r2SCAN predicts that intermetallic SrAlSn (P3m1, no. 156) has a density of 4.40 g/cm³, a formation energy ΔE_cp relative to the most competing phases of 33 meV/atom, an E_coh of 3.38 eV/atom and a Fermi-level density of states of 0.36 per eV per atom.
r2SCAN predicts that TaCoP (Pnma) has a density of 11.97 g/cm³, a formation energy ΔE_cp relative to the most competing phases of -69 meV/atom, an E_coh of 6.16 eV/atom and a Fermi-level density of states of 0.43 per eV per atom.
r2SCAN gives CuNi3O4 (Cmmm) a density of 6.88 g/cm³ and an E_coh of 4.68 eV/atom.
In the lab, Na2S2 (P-62m) shows a density of 2.01 g/cm³ (α, Na2O2 type). r2SCAN gives α-Na2S2 (P-62m, no. 189) a density of 2.05 g/cm³, a formation energy ΔE_cp relative to the most competing phases of -13 meV/atom and an E_coh of 3.02 eV/atom.
r2SCAN+rVV10 gives CsBr2Cl (P4/nmm) a density of 3.14 g/cm³ and an E_coh of 2.42 eV/atom.
r2SCAN+rVV10 predicts that Na2SnBi (P4/mmm) has a density of 5.82 g/cm³, a formation energy ΔE_cp relative to the most competing phases of 58 meV/atom, an E_coh of 2.36 eV/atom and a Fermi-level density of states of 0.40 per eV per atom.
Experiment gives PbZnVO5H (descloizite, Pnma) a density of 6 g/cm³. r2SCAN+rVV10 gives PbZnVO5H (P212121, no. 19) a density of 6.31 g/cm³, a formation energy ΔE_cp relative to the most competing phases of -42 meV/atom and an E_coh of 4.87 eV/atom.
r2SCAN+rVV10 predicts that CsLiHgS2 (cesium lithium mercury sulfide) (I-4m2, no. 119) has a density of 5.32 g/cm³, a formation energy ΔE_cp relative to the most competing phases of 8 meV/atom and an E_coh of 2.92 eV/atom.
r2SCAN gives SbOBr (P21/m, no. 11) a density of 4.58 g/cm³, a formation energy ΔE_cp relative to the most competing phases of 19 meV/atom and an E_coh of 3.34 eV/atom.
r2SCAN+rVV10 predicts that ZnHg2Te2I2 (P1, no. 1) has a density of 6.56 g/cm³, a formation energy ΔE_cp relative to the most competing phases of 46 meV/atom and an E_coh of 1.93 eV/atom.
r2SCAN predicts that Pb3TiO6 (lead titanium oxide) (R3, no. 146) has a density of 7.50 g/cm³, a formation energy ΔE_cp relative to the most competing phases of 76 meV/atom and an E_coh of 4.77 eV/atom.
r2SCAN gives intermetallic Ca2Ir3Al9 (Cmcm, no. 63) a density of 6.36 g/cm³, a formation energy ΔE_cp relative to the most competing phases of -68 meV/atom, an E_coh of 4.94 eV/atom and a Fermi-level density of states of 0.32 per eV per atom.
r2SCAN gives TiLi3SbO6 (C2, no. 5) a density of 4.18 g/cm³ and an E_coh of 4.98 eV/atom.
r2SCAN+rVV10 predicts that Cs2Cl3 (P42/mnm) has a density of 3.12 g/cm³, a formation energy ΔE_cp relative to the most competing phases of 105 meV/atom, an E_coh of 2.93 eV/atom and a Fermi-level density of states of 0.09 per eV per atom.
r2SCAN gives In2AgTe3I (Cm, no. 8) a density of 5.36 g/cm³, a formation energy ΔE_cp relative to the most competing phases of 17 meV/atom and an E_coh of 2.69 eV/atom.
r2SCAN+rVV10 predicts that PbIBr (R-3m, no. 166) has a density of 5.92 g/cm³ and an E_coh of 2.89 eV/atom.
r2SCAN predicts that intermetallic Mn3Pt (P-4m2, no. 115) has a density of 10.25 g/cm³, a formation energy ΔE_cp relative to the most competing phases of -88 meV/atom, an E_coh of 4.31 eV/atom and a Fermi-level density of states of 0.59 per eV per atom.
As measured, NaH (Fm-3m) has a density of 1.363 g/cm³ (X-ray density). r2SCAN gives NaCl-type NaH a density of 1.44 g/cm³ and a formation energy ΔE_cp relative to the most competing phases of -284 meV/atom.
rev-vdW-DF2 predicts that RbSnF3 (rubidium tin fluoride) (R3c, no. 161) has a density of 4.14 g/cm³ and a formation energy ΔE_cp relative to the most competing phases of 27 meV/atom.
r2SCAN predicts that ordered Ta0.4Nb0.6 (Fmmm, no. 69) has a density of 11.79 g/cm³, a formation energy ΔE_cp relative to the most competing phases of -1 meV/atom, an E_coh of 7.04 eV/atom and a Fermi-level density of states of 1.34 per eV per atom.
r2SCAN predicts that Ra3Ga2N4 (radium gallium nitride) (Pnna, no. 52) has a density of 8.27 g/cm³, a formation energy ΔE_cp relative to the most competing phases of -6 meV/atom and an E_coh of 3.81 eV/atom.
r2SCAN predicts that intermetallic IrCuBe2 (Fm-3m, no. 225) has a density of 11.14 g/cm³, a formation energy ΔE_cp relative to the most competing phases of 45 meV/atom, an E_coh of 5.07 eV/atom and a Fermi-level density of states of 0.28 per eV per atom.
r2SCAN gives La3B2N3 (Cm, no. 8) a density of 6.21 g/cm³, a formation energy ΔE_cp relative to the most competing phases of 61 meV/atom and a Fermi-level density of states of 0.29 per eV per atom.
r2SCAN gives NaTlMg2F6 (sodium thallium magnesium fluoride) (R3, no. 146) a density of 5.08 g/cm³, a formation energy ΔE_cp relative to the most competing phases of 36 meV/atom and an E_coh of 4.44 eV/atom.
r2SCAN gives LaPtSb (lanthanum platinum antimonide) (P63mc, no. 186) a density of 9.87 g/cm³, a formation energy ΔE_cp relative to the most competing phases of -98 meV/atom and a Fermi-level density of states of 0.21 per eV per atom.
r2SCAN gives FrUTaO6 (P21) (no spin) a density of 7.73 g/cm³.
r2SCAN predicts that chalcopyrite GaLiTe2 has a density of 4.59 g/cm³, a formation energy ΔE_cp relative to the most competing phases of -30 meV/atom and an E_coh of 2.98 eV/atom.
r2SCAN gives Nb3SbS6 (P6322) a density of 4.84 g/cm³, a formation energy ΔE_cp relative to the most competing phases of 18 meV/atom, an E_coh of 5.05 eV/atom and a Fermi-level density of states of 0.02 per eV per atom.
r2SCAN gives Ba3Al2Si2 (barium aluminum silicide) (Immm, no. 71) a density of 3.91 g/cm³, a formation energy ΔE_cp relative to the most competing phases of -21 meV/atom, an E_coh of 3.69 eV/atom and a Fermi-level density of states of 0.39 per eV per atom.
When (Na2O)0.30(B2O3)0.70 (alloy, amorphous) is measured, the density is 2.34 g/cm³ (annealed glass, batch composition, Archimedes in kerosene). r2SCAN predicts that Na3B7O12 (P-1, no. 2) has a density of 2.40 g/cm³, a formation energy ΔE_cp relative to the most competing phases of -6 meV/atom and an E_coh of 6.21 eV/atom.
r2SCAN+rVV10 gives NbO2Cl (P21/m, no. 11) a density of 4.19 g/cm³, a formation energy ΔE_cp relative to the most competing phases of 11 meV/atom and an E_coh of 5.97 eV/atom.
r2SCAN gives BiGaO4 (bismuth gallium oxide) (Cmmm, no. 65) a density of 8.07 g/cm³, a formation energy ΔE_cp relative to the most competing phases of 80 meV/atom and an E_coh of 4.10 eV/atom.